DFT results

When AuBa8N2 [P-1] is calculated with TM, the mean density of states in a window of roughly ±0.4 eV centred on EF is 0.976 states/eV per atom.
When Ga5Ba5Si [P-6m2] is calculated with HISS (remark: doubtful), the mean density of states in a window of roughly ±0.4 eV centred on EF is 0.244 states/eV per atom.